First-principles data

ordered WSe0.5Te1.5 (space group P-6m2, #187), iron incorporated on the tungsten sublattice (site 1 of 3), 1-in-12 replacement
functional: DFT (r2SCAN)
remark: doubtful: the moment doesn't fit the electron count, so bands are partly filled on this k-mesh
theoretical HOMO-LUMO energy gap ΔE_HL: 0.000 eV

ordered Hf0.2Zr0.8C(110) (space group I4/mmm, #139), film 4.7 angstroms in thickness
functional: DFT (PBEsol)
specific surface energy: 1.9 J/m2

Tl5BiTe4 (space group C2/m, #12)
functional: mTASK
directional harmonic mean hole mass ⟨1/m_h*⟩⁻¹: 0.339 m_e

SrV3O8(100) (space group C2/m, #12), film 12.9 angstroms in thickness
functional: DFT (PBEsol)
DOS near E_F (about ±0.2 eV): 0.333 states/eV per atom
near-E_F spin polarization: 83.34 %
maximum local spin moment: 0.569 μB

pyrochlore-type In2Si2O7, lead incorporated on the indium sublattice, 1-in-8 replacement
functional: DFT (r2SCAN)
lattice constant a: 9.477 Å
average distance from the dopant site to its 2 nearest neighbors: 2.200 Å
relative change in volume per atom: 1.438 %

Y3PdAg2 (space group P-3m1), (11-20) surface, 10.0 Å film
functional: DFT (r2SCAN)
DOS near E_F (about ±0.2 eV): 0.800 states/eV per atom

Hf2CSn (space group R-3m, #166), neutral vacant hafnium site, supercell of 28 atoms
functional: DFT (r2SCAN)
mean outward displacement of first-shell atoms from the defect site: 0.112 Å
maximum host-atom displacement: 0.114 Å

WIr2In (space group P4/mmm, #123), aluminum incorporated on the indium sublattice, 1-in-8 replacement
functional: r2SCAN+SOC
substitution energy: -1.1 eV